Simulation summary

PbTcO3 in Imma, (100) surface
functional: the study of adsorption in HSE06+D4 (starting from r²SCAN's structures)
adsorption energy of CO by HSE06+D4: -0.75 eV
adsorption energy of H2O by HSE06+D4: -0.62 eV
adsorption energy of CO less that of H2O by HSE06+D4: -0.13 eV